Computed values

crystal; space group; theory; modulus of elasticity in shear [GPa]; Young's modulus [GPa]
NaFe4Ge2; P42/mnm; r2SCAN; 47; 119
HfTi2O6; No. 12; r2SCAN+rVV10; 58; 157